[GFN1-xTB (tight binding)] WSSe, 2D sheet, -1.5% biaxial strain in its plane (remark: without LO-TO splitting): highest Γ-point phonon frequency = 430 cm^-1
[LDA] Al3NP2 (space group P3m1), +3% biaxial strain in the (0001) plane: average volume per atom = 17.3 Å3/atom
[r2SCAN+rVV10] ReMoO6 (space group Imma), at 4.5 GPa: calculated bandgap energy = 0.00 eV
[GGA-PBEsol] Sn2SiC (space group Cm): formation energy from the elements = 0.55 eV/atom
[HSE03] hexagonal gallium nitride: calculated bandgap energy = 3.01 eV; vs measured: band gap = 3.39 eV (300 K)
[GGA-PBEsol] Ti3SnO8 (space group R-3): conduction-band effective mass = 1.58 m₀
[vdW-DF2] ordered Cd0.5Hg0.5ClBr (space group P2_1/m), +0.8% uniaxial strain along [010]: calculated Eg^dir = 2.247 eV
[GGA-PBE] ordered Sn0.375Ge0.625 (space group P3m1), at 2 GPa: lattice parameter a = 4.231 Å, c-axis lattice parameter = 14.12 Å, mass per unit volume = 5.457 g cm⁻³, mean nearest-neighbour distance = 2.567 Å, smallest first-neighbour distance of germanium = 2.474 Å, maximum first-shell Ge–neighbour separation r_max = 2.662 Å
[SCAN] ordered Hf0.5Zr0.5 (space group R-3m): formation energy from the elements = 0.07 eV/atom
[GGA-PBEsol] AlBAs2 (space group Cm), +1.5% biaxial strain in the (001) plane, other dimensions held: calculated bandgap energy = 0.00 eV
[GGA-PBEsol] Y3AlO6 (space group R3): lattice parameter a = 5.520 Å, c-axis lattice parameter = 14.17 Å, mass per unit volume = 5.191 g cm⁻³, mean nearest-neighbour distance = 2.031 Å
[PBE+U] CuV2O5 (space group Cmcm): largest atomic spin magnetic moment = 0.850 μB